Computed values

crystal; case; functional; remark; log10 of the rate constant in s⁻¹ for reaction from the adsorbed state at 25 °C; log10 of the rate constant in s⁻¹ for reaction from the adsorbed state at 250 °C
amorphous SiO2 with 4.1 Si-CH3 per nm²; etch step (*O)2Si(CH3)2 + HF(g) + NH3(g) → (*O)2SiF(CH3) + CH4(g) + NH3(g) (HF replacing CH3, with NH3 as the proton's relay), at the Si that starts bonded to O at 1.64, O at 1.65, C at 1.84 and C at 1.85 Å, whose 1.84 Å bond breaks, 1.45 nm² cell; transition-state theory on rev-vdW-DF2//r²SCAN+rVV10; "r2SCAN+rVV10 missed its lab check on barriers; a higher saddle may lie on the way; may include the release of crowding strain; one patch of a glass that a learned potential made; one site of one small amorphous model"; -13.3; -2.7